According to LDA, hexagonal ordered W0.75Mo0.25Te2 (P-6m2, no. 187) (-3% biaxial strain parallel to (0001)) has a mh* (harmonic average over directions) of 0.572 mₑ.